## SnTl2Br6 (Fm-3m, #225)
an optimally tuned hybrid with spin-orbit coupling results
calculated energy band gap: 3.12 eV

## EuBa6Te7 (R-3, #148)
DFT (PBE) results
magnetic moment: 0.50 μB/atom

## Ni5La2H8 (P321, #150)
DFT (PBEsol) results
E_f: -0.40 eV/atom

## LaCaNaSb2 (P3m1, #156)
the learned potential PET-MAD, at its own relaxed structure and not DFT's results
V0 (MLIP-relaxed structure): 33.56 Å3/atom
MLIP formation energy (MLIP-relaxed structures): -1.127 eV/atom
formation energy with respect to competing phases, with relaxations and energies from the same ML interatomic potential: 63 meV atom⁻¹

## Ca2Ba2As2O (I4/mmm, #139)
HSE06 hybrid DFT results
calculated energy band gap: 1.09 eV

## Ca3Pb (Pm-3m)
DFT (PBE) results
theoretical density: 4.15 g/cm³
atomization energy per atom: 2.55 eV/atom
N(EF): 0.28 per eV per atom

## NaF3 (R-3m, #166)
r2SCAN meta-GGA results
V/N: 15.2 Å3/atom

## K2NiF4-type dicalcium germanate
HSE06 hybrid DFT results
calculated energy band gap: 5.12 eV

## Ag4Rb2S3 (C2/m, #12)
r2SCAN meta-GGA results
magnetic moment: 0.00 μB/atom

## Lu2O2Te (P-3m1)
r2SCAN+rVV10 results
V/N: 17.6 Å3/atom

## ZrPrSb (I4/mmm, #139)
r2SCAN+rVV10 results
remark: 4f levels left out
calculated energy band gap: 0.00 eV

## In2AuLi (Cmcm, #63)
r2SCAN meta-GGA results
theoretical density: 8.33 g/cm³
atomization energy per atom: 2.84 eV/atom
N(EF): 0.282 per eV per atom

## Na4CuFe3O8 (R-3m)
r2SCAN+U results
theoretical density: 4.47 g/cm³
energy above the convex hull of competing phases: 17 meV atom⁻¹

## SnO (tin(II) oxide) (P6_3/m, #176)
DFT (PBE) results
theoretical density: 5.17 g/cm³
energy above the convex hull of competing phases: 120 meV atom⁻¹
atomization energy per atom: 4.29 eV/atom
experimental value: SnO (P4/nmm): density 6.3 g/cm³; SnO (tetragonal, P4/nmm): cohesive energy 4.3188 eV per atom (0 K)

## PbNi2Lu (Fm-3m, #225)
r2SCAN meta-GGA results
theoretical density: 12.45 g/cm³
energy above the convex hull of competing phases: 109 meV atom⁻¹
atomization energy per atom: 4.37 eV/atom
N(EF): 0.56 per eV per atom

## Pt2SrSi (Cmcm, #63)
DFT (PBE) results
E_f: -0.84 eV/atom

## NaZnSb (sodium zinc antimonide) (P4/nmm, #129)
r2SCAN meta-GGA results
theoretical density: 4.80 g/cm³
energy above the convex hull of competing phases: 9 meV atom⁻¹
atomization energy per atom: 2.11 eV/atom

## VRa2O3F3 (Cm, #8)
HSE06 hybrid DFT results
calculated energy band gap: 4.91 eV

## VOBr (Pmmn)
HSE06 hybrid DFT results
calculated minimum direct energy gap: 2.95 eV

## δ-molybdenum monocarbide
DFT (PBE) results
calculated energy band gap: 0.00 eV
experimental value: band gap 0 eV (NaCl type, a metal, no gap)

## Sr2MnOsO6 (C2/c)
r2SCAN meta-GGA results
magnetic moment: 0.10 μB/atom

## Mn3Ag2O8 (R-3m, #166)
r2SCAN+U results
theoretical density: 5.69 g/cm³
energy above the convex hull of competing phases: 42 meV atom⁻¹
N(EF): 0.20 per eV per atom

## Si5Br12 (R3, #146)
r2SCAN+D4 results
E_f: -0.78 eV/atom

## spinel MgLu2Se4
r2SCAN+rVV10 results
V/N: 26.5 Å3/atom